First-principles data

CaPtCuGa2 (space group I-4m2), neutral Cu_Ga defect, 25 atoms/cell by HSE06 => electronic density of states near the Fermi level (within about 0.4 eV) 0.391 states/eV per atom
CsK3NiO4 (space group Cm) by PET-OMat-S (machine-learned potential) => bulk modulus B 19 GPa
Ta2Ru5As(100) surface (space group Pbam), 8.1 Å thick film by PBEsol => WF 4.32 eV
YWO4 (space group C2/c), Ba_Y defect, substituted fraction x = 1/4 by r2SCAN => electronic density of states near the Fermi level (within about 0.4 eV) 0.278 states/eV per atom
Zr3Ti2N5 (space group I4/mmm), neutral Ti_Zr defect (site 2 of 2), 50-atom host supercell, chemical potentials taken from the elemental phases by r2SCAN => formation energy E_f 0.08 eV
Hf2V2C3N (space group C2/m) by PBEsol+DMFT => largest persistent d-electron local moment in the paramagnet 0.162 Bohr magnetons, highest instantaneous on-site magnetic moment of the d electrons 1.760 Bohr magnetons, QP mass enhancement 1.242
Mg4CdZnSe6 (space group P2/m), neutral V_Mg defect (site 1 of 2), 24-atom host supercell, chemical potentials taken from the elemental phases by PET-MAD-S 1.6 (machine-learned potential) => formation energy E_f 4.00 eV
Y4HfRh5 (space group P4/mmm) by MACE-MPA-0 (machine-learned potential) => atomic volume 19.8 Å^3/atom
majindeite (Mg2Mo3O8), La_Mo defect, substituted fraction x = 1/6 by r2SCAN (remark: doubtful: the reference from which the result counts may be unsound) => relative change in mean atomic volume 3.687 %
Ca2MgPd2(010) surface (space group Immm), 11.7 Å thick film by r2SCAN+rVV10 => electronic density of states near the Fermi level (within about 0.2 eV) 0.484 states/eV per atom
Zn2SiO4 (space group I-42d), Ca substituting for Zn, 1 in 8 by SOGGA => substitution energy -3.18 eV
Zr2TiN(100) surface (space group Immm), 6.6 Å thick film by HSE06 => WF 2.81 eV
In5GaAs2Sb4 (space group Cm) by HSE06 => calculated max. energy gap near EF 0.225 eV, calculated ε(lowest unoccupied) − ε(highest occupied) 0.225 eV
CoNi2Zn (space group I4/mmm) by r2SCAN+rVV10 => electronic density of states near the Fermi level (within about 0.2 eV) 0.844 states/eV per atom, mean Fermi speed 2.825 10⁵ m/s, spin polarisation near the Fermi level -68.47 %, max. atomic spin moment ms 1.981 Bohr magnetons
AgGaP2S6 (space group C2), 2D sheet, 2 monolayers by HSE06+D3 => calculated energy gap 2.34 eV
Cr2Pd2C(10-11) surface (space group R-3m), 7.2 Å thick film by HSEsol => electronic density of states near the Fermi level (within about 0.2 eV) 0.365 states/eV per atom, spin polarisation near the Fermi level 31.52 %, max. atomic spin moment ms 2.936 Bohr magnetons